First-principles data

Task: estimate the transition-state theory on ωB97M-V//r2SCAN+rVV10 result for the reaction O-H* + HfCp(OMe)3 → O-Hf(C5H5)(OMe)2* + MeOH (HfCp(OMe)3 = (cyclopentadienyl)trimethoxohafnium) at a full inhibitor layer of acetic acid (bound by AcOH + OH* → C2H3O2* + H2O; 3.4 per nm²), less one molecule per cell, on a-SiO2 with a surface OH coverage of 4.1 per nm² (cell footprint 1.45 nm², gas pressure set to 10 Pa) (remark: not checked against measurements; one patch of a glass that a learned potential made; the slab has a lower form; with estimated vibrations).
Answer: log10(net TOF / s⁻¹) at 150 °C, without competing reactions 2.5, log10(net TOF / s⁻¹) at 250 °C, without competing reactions 1.1 and log10(net TOF / s⁻¹) at 350 °C, without competing reactions 0.2

Q: What does TASK give for near-interface C_Si in SiO2/4H-SiC (polar faces) (0.8 Å into the 4H-SiC from interface 1, the Si face, (0001), of 4H-SiC against SiO2, at a site bonded to 3 C + 1 O) (remark: one site in one model; includes a wider rearrangement of the stack; its depth differs with its charge; the same calculation in HSE06 missed its lab check)?
A: The defect effective U parameter centered on charge state +1 is -0.28 eV and the defect effective U parameter centered on charge state 0 is 2.39 eV.

Q: What does HSE06 give for a palladium-for-gallium substitution (Pd_Ga) in hexagonal gallium nitride (total magnetic moment 2 μB for q = -1 and 1 μB for q = -2) (remark: such values missed their lab check)?
A: The 0 K emission peak width (FWHM) for capture of a VBM hole by the -2 charge state is 0.39 eV.

Task: estimate the ωB97M-V//PBE0-D3(BJ) result for gaseous Ru(dmap)3 (dmap: 1-dimethylamino-2-propoxo).
Answer: spin multiplicity of the ground state 2

Task: estimate the HSE06 on r2SCAN+rVV10 geometries result for HfO2 (Pbcn, SG 60) with cerium at 6.25% of cation sites (cell and ions relaxed to zero stress, single Hf30Ce2O64 SQS cell) (remark: not checked against measurements).
Answer: energy relative to the polar orthorhombic Pca2_1 phase -0.7 meV per formula unit

Q: What does optB88-vdW//rev-vdW-DF2 give for Al adatom on Mo(321) (remark: the same calculation in rev-vdW-DF2 missed its lab check)?
A: The formation energy, Al(s) reference is -1.30 eV.

Task: estimate the r2SCAN on HSE06 geometries result for C on O's site in HfZrO4 (Pc) (polar orthorhombic phase, Hf and Zr in alternate (001) planes, charge -1, spin 1/2, on the O site with 2 Hf and 2 Zr at a mean 2.19 Å, about C1 symmetry, nucleus: Zr with 6 O at 2.04 to 2.32 Å and 1 C at 2.19 Å, 2.19 Å from the atom with the most spin) (remark: this charge is never the stable one; the isotropic part lacks core polarization; in a test radical the isotropic part was over 25% off the all-electron value).
Answer: ⁹¹Zr anisotropic hyperfine coupling constant b (A∥ = a + 2b) -8.69 MHz

Q: What does LAK ΔSCF on r2SCAN geometries give for an In atom (neighbours O at 2.03, 2.13, 2.16, 2.22 and 2.29 Å; nearest metal Zn at 3.07 Å; 2.91 Å from the defect) at interstitial H (charge +1; as a hydroxyl; nearest metals Zn at 2.4 Å, Zn at 2.4 Å, In at 2.6 Å, Zn at 2.7 Å and In at 2.9 Å) in amorphous InGaZnO4 (cooled at 3 K/ps) (remark: not checked against measurements; a learned potential made the glass; without the cell's charged background, about 0.2 eV higher per unit of positive charge)?
A: The core-electron binding energy shift ΔCEBE of In 3d from the In mean in the defect-free film is 0.26 eV.